DFT results

* Zn diffusion along the Σ5 (210)[001] symmetric tilt grain boundary in fcc Ir: PBEsol (remark: the same calculation in r2SCAN missed its lab check) activation energy including any defect formation (along [001]) 2.42 eV, activation energy including any defect formation (along [1-20]) 3.18 eV, activation energy in the easiest direction minus the bulk's -2.02 eV, activation energy in the easiest direction minus the bulk's, plus the segregation energy -2.25 eV
* H diffusion along the Σ5 (001) twist grain boundary in bcc Mo: PBEsol (remark: the same calculation in r2SCAN missed its lab check) activation energy including any defect formation (along [310]) 0.42 eV, activation energy including any defect formation (along [-130]) 0.42 eV, activation energy in the easiest direction minus the bulk's 0.25 eV, activation energy in the easiest direction minus the bulk's, plus the segregation energy -0.71 eV
* Cu diffusion along the Σ13 (31-40)[0001] symmetric tilt grain boundary in hcp Ru: PBEsol (remark: the same calculation in r2SCAN missed its lab check) activation energy including any defect formation (along [0001]) 2.97 eV, activation energy including any defect formation (along [5-720]) 3.10 eV, activation energy in the easiest direction minus the bulk's -2.05 eV, activation energy in the easiest direction minus the bulk's, plus the segregation energy -2.83 eV